First-principles data

When the aqueous conversion of [Hf(C6H5O)(OH)3(H2O)2] (distorted octahedral, singlet, ligand bound by 1 phenolic O) to [Hf(C6H5O)(OH)3(H2O)] (trigonal bipyramidal, singlet, ligand bound by 1 phenolic O) (balanced by liquid water; ligand, in any protonation state: phenolate) is calculated with LC-ωPBE-D3(BJ)/SMD//B3LYP-D4 with no outer waters (remark: not checked against measurements), the standard-state Gibbs free energy change (25 °C) is 17.4 kJ mol⁻¹.

We ran rev-vdW-DF2 on RuCp adsorbed on Al-terminated RuAl(100) precovered with 7.4 Al per nm² (cell cross-section 1.07 nm^2) and found that its nearest-neighbour Ru_ads–Al_surf distance is 2.48 Å, its maximum Ru–C bond distance in the adsorbate is 2.27 Å and its d(C–C) in the adsorbate is 1.43 Å.

When the etch step (*Ge)(*GeH)2Ge• + XeF2(g) → (*Ge)(*GeH)2GeF + XeF(g) (the dangling bond taking F from XeF2) on H-terminated Ge(110) (one H per surface Ge atom) (supercell cross-section 1.36 nm²) is calculated with RPBE//r2SCAN+rVV10 (remark: not checked against measurements), the adsorption energy E_ads before reaction (negative = exothermic) is 0.15 eV.

We ran HSE06-D3(BJ)//r2SCAN+rVV10 on the reaction Si-O-H* + SiH3(NiPr2) → Si-O-SiH3* + HNiPr2 (next cycle's ligand exchange; following O-H* + SiCl4 → O-SiCl3* + HCl and then O-SiCl3* + H2O → O-SiCl2(OH)* + HCl and then O-SiCl2(OH)* + H2O → O-SiCl(OH)2* + HCl and then O-SiCl(OH)2* + H2O → O-Si(OH)3* + HCl; the grafted Si is bonded to one O of the surface) on SiO₂(101) (α-cristobalite, 4.9 single silanols/nm²) (slab area 1.63 nm² per cell) (remark: r2SCAN+rVV10 missed its lab check on barriers; a higher saddle may lie on the way; a lower path may exist; the by-product is still bonded; the saddle covers only part of the step) and found that its activation barrier for the reverse reaction, starting from the adsorbed products is 0.21 eV.